First-principles data

Q: What does r2SCAN give for C₅GeSi₄Sn₂ (space group P3m1, no. 156) ((0001) plane strained biaxially by +2%, remaining dimensions unchanged)?
A: The density of electronic states g(E) within roughly 0.4 eV on either side of the Fermi level is 0.154 states/eV per atom.

Task: estimate the LDA result for Al₂Ge₂Ni₇ (space group P6̄m2, no. 187).
Answer: density of electronic states g(E) within roughly 0.4 eV on either side of the Fermi level 0.513 states/eV per atom